We ran r2SCAN+rVV10//rev-vdW-DF2 on chd adsorbed on Ru(0001) precovered with 1.9 (MeCp) per nm² (1.59 nm² cell, chd: 1,3-cyclohexadiene) (remark: the same calculation in rev-vdW-DF2 missed its lab check on clean surfaces) and found that its adsorption energy E_ads (negative = bound) is -2.41 eV.